{"compound": "orthorhombic Zr3ZnN", "space_group": "Cmcm, orthorhombic", "system": "(110) facet, 6.4 Å film", "method": "HSEsol", "remark": "doubtful: it includes the strain energy of another functional's geometry", "surface energy [J/m2]": 2.32}
{"compound": "cubic CuSn2", "space_group": "Fm-3m, cubic", "system": "(111) facet, 11.1 Å film", "method": "HSE06", "remark": "doubtful: it includes the strain energy of another functional's geometry", "surface energy [J/m2]": 0.49}
{"compound": "ScZrRuIn", "space_group": "P4mm", "system": "(110) surface, 4.5 Å film", "method": "HISS", "remark": "doubtful: it includes the strain energy of another functional's geometry", "surface energy [J/m2]": 1.60}
{"compound": "Ca3Zn", "space_group": "Pnma", "system": "(100) surface, 11.8 Å film", "method": "HSE06", "remark": "doubtful: it includes the strain energy of another functional's geometry", "surface energy [J/m2]": 0.59}
{"compound": "CdZn3Te4", "space_group": "R3m", "system": "(11-20) surface, 8.7 Å film", "method": "PBEsol", "surface energy [J/m2]": 0.28}
{"compound": "tetragonal Ru2AuAl3", "space_group": "P4/mmm, tetragonal", "system": "(110) facet, 8.7 Å film", "method": "LDA", "remark": "doubtful: it includes the strain energy of another functional's geometry", "surface energy [J/m2]": 2.09}
{"compound": "tetragonal WMnNi2", "space_group": "I4/mmm, tetragonal", "system": "(100) facet, 7.1 Å film", "method": "PET-OMat-S (machine-learned potential)", "surface energy [J/m2]": 2.64}
{"compound": "orthorhombic Hf2IrSi2", "space_group": "Immm, orthorhombic", "system": "(100) facet, 3.8 Å film", "method": "LDA", "remark": "doubtful: it includes the strain energy of another functional's geometry", "surface energy [J/m2]": 2.89}
{"compound": "cubic Fr2NaFeCl6", "space_group": "Fm-3m, cubic", "system": "(110) facet, 14.6 Å film", "method": "HSE06", "surface energy [J/m2]": 0.19}
{"compound": "monoclinic AuAgBiSe3", "space_group": "P2_1/m, monoclinic", "system": "(010) facet, 6.1 Å film", "method": "r2SCAN", "remark": "doubtful: it includes the strain energy of another functional's geometry", "surface energy [J/m2]": 0.28}
{"compound": "AgSbS", "space_group": "Pnma", "system": "(100) surface, 18.5 Å film", "method": "HSE06", "surface energy [J/m2]": 0.20}
{"compound": "Mg4Ag5Sn", "space_group": "P4/mmm", "system": "(110) surface, 9.6 Å film", "method": "r2SCAN", "surface energy [J/m2]": 0.73}
{"compound": "tetragonal LaAu2Ag2", "space_group": "I4/mmm, tetragonal", "system": "(100) facet, 8.0 Å film", "method": "PBEsol", "surface energy [J/m2]": 1.15}
{"compound": "hexagonal HfPo", "space_group": "P6_3/mmc, hexagonal", "system": "(11-20) facet, 5.6 Å film", "method": "r2SCAN", "surface energy [J/m2]": 0.61}
{"compound": "La2Pd6P", "space_group": "R-3m", "system": "(0001) surface, 11.3 Å film", "method": "HSE06", "remark": "doubtful: it includes the strain energy of another functional's geometry", "surface energy [J/m2]": 0.90}
{"compound": "monoclinic Sn2Te5", "space_group": "C2/m, monoclinic", "system": "(100) facet, 11.7 Å film", "method": "TM", "remark": "doubtful: it includes the strain energy of another functional's geometry", "surface energy [J/m2]": 0.14}
{"compound": "rhombohedral BeZn3S2Se2", "space_group": "R3m, rhombohedral", "system": "(11-20) facet, 5.7 Å film", "method": "PBEsol", "surface energy [J/m2]": 0.51}
{"compound": "rhombohedral LiYPo2", "space_group": "R-3m, rhombohedral", "system": "(11-20) facet, 13.1 Å film", "method": "r2SCAN", "surface energy [J/m2]": 0.54}
{"compound": "monoclinic TlInTiF6", "space_group": "Cm, monoclinic", "system": "(010) facet, 9.1 Å film", "method": "r2SCAN", "surface energy [J/m2]": 0.13}
{"compound": "trigonal Mn2Rh3Ge", "space_group": "P-3m1, trigonal", "system": "(11-20) facet, 4.2 Å film", "method": "r2SCAN", "surface energy [J/m2]": 1.86}
{"compound": "orthorhombic Ta3W2Mo3", "space_group": "Immm, orthorhombic", "system": "(010) facet, 4.5 Å film", "method": "EAM (force field)", "surface energy [J/m2]": 2.22}
{"compound": "monoclinic Mg3SeTe2", "space_group": "Cc, monoclinic", "system": "(010) facet, 6.7 Å film", "method": "HSE06", "surface energy [J/m2]": 0.42}
{"compound": "BaIr4Si4", "space_group": "I4/m", "system": "(001) surface, 4.1 Å film", "method": "PBEsol", "surface energy [J/m2]": 1.69}
{"compound": "rhombohedral Sn4GeTe5", "space_group": "R-3m, rhombohedral", "system": "(11-20) facet, 6.6 Å film", "method": "r2SCAN", "remark": "doubtful: it includes the strain energy of another functional's geometry", "surface energy [J/m2]": 0.39}